compound; symmetry; theory; result
KSn2P2; R-3m; r2SCAN+rVV10; "Vzz(P) -3.11 ×10²¹ V/m²; asymmetry parameter η of the P EFG tensor 0.00"
C16H17NO4SZn; P21; r2SCAN+rVV10; "Vzz(N) -4.77 ×10²¹ V/m²; asymmetry parameter η of the N EFG tensor 0.68; size of the N NMR quadrupolar coupling CQ 2.36 MHz; highest-frequency N NQR line 2.16 MHz; Vzz(Zn) 5.39 ×10²¹ V/m²; asymmetry parameter η of the Zn EFG tensor 0.79"